DFT results

When Mg2PN3 (space group Cmce, orthorhombic) is calculated with WC (remark: doubtful: it includes the strain energy of another functional's geometry), the formation energy is -1.04 eV/atom. We ran DFT-PBEsol on Na2N2F (space group C2/m) and found that its formation energy is -1.11 eV/atom. When Ta2O5 (space group Cmmm) (started as Cmmm) is calculated with DFT (LDA) (remark: doubtful: it includes the strain energy of another functional's geometry), the formation energy is -3.16 eV/atom. Experiment gives Ta2O5 (phase not stated) a formation enthalpy of -2050 kJ/mol (293 K). When Cd3PtAu2 (space group P4/mmm) is calculated with DFT (r2SCAN), the formation energy is -0.25 eV/atom. We ran r2SCAN-L on BaCaCu8P4 (space group C2/m) (remark: doubtful: it includes the strain energy of another functional's geometry) and found that its formation energy is -0.41 eV/atom. We ran OFR2 on U3O8 (space group P-62m) (started as P-62m) (remark: doubtful: it includes the strain energy of another functional's geometry) and found that its formation energy is -3.27 eV/atom. Experimentally, U3O8 (α, orthorhombic, Amm2) has a formation enthalpy of -853.5 kcal/mol. When Al3PtTi2 (space group R-3m, rhombohedral) is calculated with PBEsol+SOC, the formation energy is -0.66 eV/atom. When Ru2ErGeC (space group Cmcm, orthorhombic) is calculated with DFT-PBEsol, the formation energy is -0.46 eV/atom. We ran DFT (r2SCAN) on InGa4P3Bi2 (space group R3m, rhombohedral) and found that its formation energy is -0.18 eV/atom. We ran DFT (LDA) on Co2CaSi2 (space group I4/mmm, tetragonal) (remark: doubtful: it includes the strain energy of another functional's geometry) and found that its formation energy is -0.72 eV/atom. When Ga2SSeTe (space group Cm, monoclinic) is calculated with LAK (remark: doubtful: it includes the strain energy of another functional's geometry), the formation energy is -0.63 eV/atom. We ran DFT (LDA) on SnZn4Te4Se (space group Cm, monoclinic) (remark: doubtful: it includes the strain energy of another functional's geometry) and found that its formation energy is -0.30 eV/atom. When In2AgCu2Co3 (space group R3m, rhombohedral) is calculated with DFT-PBEsol, the formation energy is 0.23 eV/atom. We ran DFT-PBEsol on Cu3SbS4 (space group Amm2, orthorhombic) (ordered, space group Ima2) (remark: doubtful: a label or description may not fit the structure that was computed) and found that its formation energy is -0.23 eV/atom. When Cu3SbS4 (I-42m) is measured, the formation enthalpy is -200 kJ/mol (298 K, EMF). When AuCuNi2Se8 (space group C2/m, monoclinic) is calculated with optPBE-vdW (remark: doubtful: it includes the strain energy of another functional's geometry), the formation energy is -0.14 eV/atom. We ran DFT-PBEsol on RhTi2 (space group I4/mmm, tetragonal) and found that its formation energy is -0.63 eV/atom. When Hf2PdZn (space group Fm-3m) is calculated with DFT-PBEsol, the formation energy is -0.35 eV/atom. We ran BLYP on Ni4LaSi (space group Cmmm, orthorhombic) (remark: doubtful: it includes the strain energy of another functional's geometry) and found that its formation energy is -0.44 eV/atom. When MnAs2O6 (space group P-31m, trigonal) is calculated with RPA@r2SCAN, the formation energy is -1.68 eV/atom. When AgBC4As4 (space group P-43m, cubic) is calculated with DFT (r2SCAN), the formation energy is 1.21 eV/atom. When BiMg2KRbSb (space group Amm2, orthorhombic) is calculated with PBEsol+D3(BJ) (remark: doubtful: it includes the strain energy of another functional's geometry), the formation energy is -0.59 eV/atom. When Pt3Cu5 (space group Cmmm) is calculated with PET-MAD-S 1.6 (machine-learned potential), the formation energy is -0.16 eV/atom. When CuGeSe2 (space group R-3m, rhombohedral) is calculated with PET-OMAD-S (machine-learned potential), the formation energy is -0.15 eV/atom. Experimentally, CuGeSe2 (phase not stated) has a formation enthalpy of -129 kJ/mol (298 K, EMF). When PtInSi (space group Pnma, orthorhombic) is calculated with DFT (LDA) (remark: doubtful: it includes the strain energy of another functional's geometry), the formation energy is -0.34 eV/atom.